First-principles data

| Compound | Method | Breaking F-Si bond distance at the TS [Å] | Magnitude of the imaginary frequency at the transition state in the rigid-slab approximation [cm-1] | Total net Bader charge of the adsorbed species in the TS geometry [e] | Zero-point energy correction to the forward activation energy [eV] |
|---|---|---|---|---|---|
| SiF₂(a) → SiF(a) + F(a) on the Pt(111) facet | rev-vdW-DF2 | 2.81 | 25 | 0.79 | -0.03 |